First-principles data

With HSE06, we obtain for CaVZnF6 (P312) a total magnetic moment per atom of 0.3 μB per atom.
With r2SCAN, we obtain for ordered In0.5Al0.5Ge (P4/mmm) a minimum optical phonon frequency ω_min at the Γ point (imaginary modes negative) of 23.66 1/cm.
With HSE06, we obtain for LiTaRuSn (F-43m) a computed direct gap Eg,dir of 2.047 eV.
Calculations on NbAuIn2 (P4/mmm) with PBEsol yield an electrical resistivity at 300 K of 14 μΩ cm.
Calculations on Ir3Ni (R-3m) with PBEsol yield an average volume per atom of 13 Å^3/atom.
With HSE06, we obtain for CoPt8 (I4/mmm) (+1.5% biaxial strain in the (001) plane, other dimensions held) a total magnetic moment per atom of 0.6 μB per atom.
Calculations on Hg3S2Te (Imm2) with r2SCAN (remark: without LO-TO splitting) yield an ω_max(Γ) of 263 1/cm.
Calculations on spinel Ni2GeO4 (under biaxial strain of +2% in the (001) plane, other dimensions fixed) with PBEsol+DMFT yield a computed VBM–CBM gap of 3.9 eV.
With r2SCAN+rVV10, we obtain for D019 WCo3 (P63/mmc) (-1% [0001] uniaxial strain) a total magnetic moment per atom of 0.4 μB per atom.
Calculations on SnSi2Ge3 (Cm) (-1% biaxial strain in the (001) plane) with PET-OMAD-S (machine-learned potential) yield an E(ε) − E(0) of 1.655 meV/atom and an avg. in-plane stress (+ = tension) of -1.157 GPa.
With r2SCAN, we obtain for ScInAuAl (Pmmm) (lattice parameters set to ScInGaAl values) a ⟨dNN⟩ of 2.964 Å and an average nearest-neighbor distance at the 12-coordinate Au site of 2.986 Å.
Calculations on Hf2PtS5Se (P3m1) (-1% [1-100] uniaxial strain) with LDA yield a computed direct gap Eg,dir of 1.059 eV.